GGA-PBEsol gives Ca6PdBi2 (P-62m) a formation energy from the elements of -0.67 eV per atom.